DFT results

Q: What does HISS give for YCuGe [No. 186]?
A: The cell volume per atom is 19.1 Å^3/atom.

Q: What does GGA-PBEsol give for AuSrSi [No. 194]?
A: The cell volume per atom is 24.0 Å^3/atom.